Computed values

| Compound | Case | Functional | Remark | Result |
|---|---|---|---|---|
| the gas-phase protolysis Ir(EtCp)(cod) + HCOOH → Ir(HCOO)(cod) + EtCpH | EtCpH: 1-ethylcyclopentadiene, cod: 1,5-cyclooctadiene | transition-state theory with Eckart tunneling on PBE0-D3(BJ)//ωB97X-D3(BJ) | the same calculation in ωB97M-V missed its lab check on rates | log10 of the rate constant in cm³ molecule⁻¹ s⁻¹ (100 °C, high-pressure limit) -28.7; log10 of the rate constant in cm³ molecule⁻¹ s⁻¹ (200 °C, high-pressure limit) -25.9; log10 of the rate constant in cm³ molecule⁻¹ s⁻¹ (300 °C, high-pressure limit) -24.0; log10 of the rate constant in cm³ molecule⁻¹ s⁻¹ (400 °C, high-pressure limit) -22.6 |
| gas-phase addition of H2 to RuO4 to form RuH(O)3(OH) | - | transition-state theory with Eckart tunneling on PBE0-D3(BJ)//ωB97X-D3(BJ) | not checked against measurements; may be far slower at low pressure | log10 of the rate constant in cm³ molecule⁻¹ s⁻¹ (100 °C, high-pressure limit) -40.5; log10 of the rate constant in cm³ molecule⁻¹ s⁻¹ (200 °C, high-pressure limit) -35.5; log10 of the rate constant in cm³ molecule⁻¹ s⁻¹ (300 °C, high-pressure limit) -31.5; log10 of the rate constant in cm³ molecule⁻¹ s⁻¹ (400 °C, high-pressure limit) -28.6 |
| the gas-phase reaction MoCl5 + HOSiH2OSiH2OH → Mo(OSiH2OSiH2OH)Cl4 + HCl | second reactant: a molecular model of a pair of neighbouring silanols; surface modeled: silica | transition-state theory with Eckart tunneling on ωB97M-V//ωB97X-D3(BJ) | not checked against measurements; a proton relay through the neighboring OH wasn't searched, and can be far lower | log10 of the rate constant in cm³ molecule⁻¹ s⁻¹ (100 °C, high-pressure limit) -16.1; log10 of the rate constant in cm³ molecule⁻¹ s⁻¹ (200 °C, high-pressure limit) -16.2; log10 of the rate constant in cm³ molecule⁻¹ s⁻¹ (300 °C, high-pressure limit) -16.2; log10 of the rate constant in cm³ molecule⁻¹ s⁻¹ (400 °C, high-pressure limit) -16.2 |
| the gas-phase silylation SiH2Cl2 + SiH4 → SiH3SiHCl2 + H2 | - | transition-state theory with Eckart tunneling on r²SCAN-D4//ωB97X-D3(BJ) | not checked against measurements | log10 of the rate constant in cm³ molecule⁻¹ s⁻¹ (100 °C, high-pressure limit) -47.4; log10 of the rate constant in cm³ molecule⁻¹ s⁻¹ (200 °C, high-pressure limit) -40.2; log10 of the rate constant in cm³ molecule⁻¹ s⁻¹ (300 °C, high-pressure limit) -35.4; log10 of the rate constant in cm³ molecule⁻¹ s⁻¹ (400 °C, high-pressure limit) -32.0 |
| gas-phase reaction Hf(CH3O)(MeCp)2(CH3) + Si(NH2)4 → Hf(MeCp)2(CH3)(NH2) + Si(NH2)3(OCH3) | second reactant: a molecular model of an amino group; surface modeled: silicon nitride | transition-state theory with Eckart tunneling on r²SCAN-D4//ωB97X-D3(BJ) | not checked against measurements | log10 of the rate constant in cm³ molecule⁻¹ s⁻¹ (100 °C, high-pressure limit) -23.6; log10 of the rate constant in cm³ molecule⁻¹ s⁻¹ (200 °C, high-pressure limit) -22.1; log10 of the rate constant in cm³ molecule⁻¹ s⁻¹ (300 °C, high-pressure limit) -21.1; log10 of the rate constant in cm³ molecule⁻¹ s⁻¹ (400 °C, high-pressure limit) -20.4 |
| gas-phase reaction HfCpCl3 + cyclo[OSiH2OSiH2] → Hf(OSiH2OSiH2Cl)CpCl2 | second reactant: a molecular model of a siloxane ring of two Si; surface modeled: silica | transition-state theory with Eckart tunneling on ωB97M-V//ωB97X-D3(BJ) | not checked against measurements; overstated, as the saddle lies below the reactants | log10 of the rate constant in cm³ molecule⁻¹ s⁻¹ (100 °C, high-pressure limit) -10.6; log10 of the rate constant in cm³ molecule⁻¹ s⁻¹ (200 °C, high-pressure limit) -11.6; log10 of the rate constant in cm³ molecule⁻¹ s⁻¹ (300 °C, high-pressure limit) -12.3; log10 of the rate constant in cm³ molecule⁻¹ s⁻¹ (400 °C, high-pressure limit) -12.8 |
| gas-phase abstraction Ni(tmeda)Cl2 + CH3 → Ni(CH3N(CH3)CH2CHN(CH3)CH3)Cl2 + CH4 | tmeda: tetramethylethylenediamine | transition-state theory with Eckart tunneling on PW6B95-D3(BJ)//ωB97X-D3(BJ) | not checked against measurements; spin-contaminated | log10 of the rate constant in cm³ molecule⁻¹ s⁻¹ (100 °C, high-pressure limit) -17.2; log10 of the rate constant in cm³ molecule⁻¹ s⁻¹ (200 °C, high-pressure limit) -16.5; log10 of the rate constant in cm³ molecule⁻¹ s⁻¹ (300 °C, high-pressure limit) -16.0; log10 of the rate constant in cm³ molecule⁻¹ s⁻¹ (400 °C, high-pressure limit) -15.6 |
| gas-phase reaction HfCpCl3 + Si(OH)(NH2)3 → Hf(OSi(NH2)3)Cl3 + CpH | second reactant: a molecular model of a silanol on nitride; surface modeled: silicon nitride | transition-state theory with Eckart tunneling on PBE0-D3(BJ)//ωB97X-D3(BJ) | not checked against measurements; another of the model's groups binds in the highest saddle, which may lie too low | log10 of the rate constant in cm³ molecule⁻¹ s⁻¹ (100 °C, high-pressure limit) -18.9; log10 of the rate constant in cm³ molecule⁻¹ s⁻¹ (200 °C, high-pressure limit) -18.6; log10 of the rate constant in cm³ molecule⁻¹ s⁻¹ (300 °C, high-pressure limit) -18.4; log10 of the rate constant in cm³ molecule⁻¹ s⁻¹ (400 °C, high-pressure limit) -18.2 |
| the gas-phase protolysis Zn(CH3)2 + HCOOH → Zn(HCOO)(CH3) + CH4 | - | transition-state theory with Eckart tunneling on ωB97M-V//ωB97X-D3(BJ) | this method missed its lab check on rates | log10 of the rate constant in cm³ molecule⁻¹ s⁻¹ (100 °C, high-pressure limit) -15.0; log10 of the rate constant in cm³ molecule⁻¹ s⁻¹ (200 °C, high-pressure limit) -14.8; log10 of the rate constant in cm³ molecule⁻¹ s⁻¹ (300 °C, high-pressure limit) -14.6; log10 of the rate constant in cm³ molecule⁻¹ s⁻¹ (400 °C, high-pressure limit) -14.5 |
| gas-phase reaction WCl5 + Si(CH3)(OSiH3)3 → W(CH3)Cl4 + SiCl(OSiH3)3 | second reactant: a molecular model of a methyl; surface modeled: a low-k organosilicate | transition-state theory with Eckart tunneling on PW6B95-D3(BJ)//ωB97X-D3(BJ) | not checked against measurements; strong spin-orbit coupling is left out | log10 of the rate constant in cm³ molecule⁻¹ s⁻¹ (100 °C, high-pressure limit) -36.4; log10 of the rate constant in cm³ molecule⁻¹ s⁻¹ (200 °C, high-pressure limit) -32.2; log10 of the rate constant in cm³ molecule⁻¹ s⁻¹ (300 °C, high-pressure limit) -29.4; log10 of the rate constant in cm³ molecule⁻¹ s⁻¹ (400 °C, high-pressure limit) -27.4 |
| gas-phase protolysis Ni(CH2CHCH2)Cp + HI → Ni(CH2CHCH2)I + CpH | - | transition-state theory with Eckart tunneling on PW6B95-D3(BJ)//ωB97X-D3(BJ) | the same calculation in ωB97M-V missed its lab check on rates | log10 of the rate constant in cm³ molecule⁻¹ s⁻¹ (100 °C, high-pressure limit) -19.0; log10 of the rate constant in cm³ molecule⁻¹ s⁻¹ (200 °C, high-pressure limit) -17.9; log10 of the rate constant in cm³ molecule⁻¹ s⁻¹ (300 °C, high-pressure limit) -17.1; log10 of the rate constant in cm³ molecule⁻¹ s⁻¹ (400 °C, high-pressure limit) -16.6 |
| gas-phase reaction Si(CH3)3(OCH3) + Si(CH3)(OSiH3)3 → Si(CH3)4 + Si(OCH3)(OSiH3)3 | second reactant: a molecular model of a methyl; surface modeled: a low-k organosilicate | transition-state theory with Eckart tunneling on r²SCAN-D4//ωB97X-D3(BJ) | not checked against measurements | log10 of the rate constant in cm³ molecule⁻¹ s⁻¹ (100 °C, high-pressure limit) -50.5; log10 of the rate constant in cm³ molecule⁻¹ s⁻¹ (200 °C, high-pressure limit) -43.6; log10 of the rate constant in cm³ molecule⁻¹ s⁻¹ (300 °C, high-pressure limit) -39.1; log10 of the rate constant in cm³ molecule⁻¹ s⁻¹ (400 °C, high-pressure limit) -35.9 |
| the gas-phase reaction MoF6 + cyclo[CH2SiH2CH2SiH2] → Mo(CH2SiH2CH2SiH2F)F5 | second reactant: a molecular model of a carbosilane ring of two Si; surface modeled: a low-k organosilicate | transition-state theory with Eckart tunneling on PW6B95-D3(BJ)//ωB97X-D3(BJ) | not checked against measurements | log10 of the rate constant in cm³ molecule⁻¹ s⁻¹ (100 °C, high-pressure limit) -31.1; log10 of the rate constant in cm³ molecule⁻¹ s⁻¹ (200 °C, high-pressure limit) -27.7; log10 of the rate constant in cm³ molecule⁻¹ s⁻¹ (300 °C, high-pressure limit) -25.5; log10 of the rate constant in cm³ molecule⁻¹ s⁻¹ (400 °C, high-pressure limit) -23.9 |
| gas-phase reaction Mo(MeCp)(CO)(NO) + cyclo[NHSiH2NHSiH2] → MoH(cyclo[NSiH2NHSiH2])(MeCp)(CO)(NO) | second reactant: a molecular model of a silazane ring of two Si; surface modeled: silicon nitride | transition-state theory with Eckart tunneling on PW6B95-D3(BJ)//ωB97X-D3(BJ) | not checked against measurements; a structure keeps a stray imaginary mode; overstated, as the saddle lies below the reactants; the pair may be trapped as a complex | log10 of the rate constant in cm³ molecule⁻¹ s⁻¹ (100 °C, high-pressure limit) -13.1; log10 of the rate constant in cm³ molecule⁻¹ s⁻¹ (200 °C, high-pressure limit) -13.6; log10 of the rate constant in cm³ molecule⁻¹ s⁻¹ (300 °C, high-pressure limit) -13.8; log10 of the rate constant in cm³ molecule⁻¹ s⁻¹ (400 °C, high-pressure limit) -14.0 |
| bimolecular gas-phase abstraction step SiH3 + SiH2Cl2 → SiH3Cl + SiH2Cl | - | transition-state theory with Eckart tunneling on PW6B95-D3(BJ)//ωB97X-D3(BJ) | - | log10 of the rate constant in cm³ molecule⁻¹ s⁻¹ (100 °C, high-pressure limit) -21.7; log10 of the rate constant in cm³ molecule⁻¹ s⁻¹ (200 °C, high-pressure limit) -19.9; log10 of the rate constant in cm³ molecule⁻¹ s⁻¹ (300 °C, high-pressure limit) -18.6; log10 of the rate constant in cm³ molecule⁻¹ s⁻¹ (400 °C, high-pressure limit) -17.8 |
| gas-phase oxidative addition WCp2 + NH3 → WH(NH2)Cp2 | - | transition-state theory with Eckart tunneling on r²SCAN-D4//ωB97X-D3(BJ) | the same calculation in ωB97M-V missed its lab check on rates; needs a change of spin, so may be far slower; may be far slower at low pressure; strong spin-orbit coupling is left out | log10 of the rate constant in cm³ molecule⁻¹ s⁻¹ (100 °C, singlet path, high-pressure limit) -17.5; log10 of the rate constant in cm³ molecule⁻¹ s⁻¹ (200 °C, singlet path, high-pressure limit) -16.8; log10 of the rate constant in cm³ molecule⁻¹ s⁻¹ (300 °C, singlet path, high-pressure limit) -16.3; log10 of the rate constant in cm³ molecule⁻¹ s⁻¹ (400 °C, singlet path, high-pressure limit) -15.8 |